In2CO [P3m1, trigonal], N substitutional on O, substitution level 1/9 by DFT (PBE) → substitution energy E_sub 2.8 eV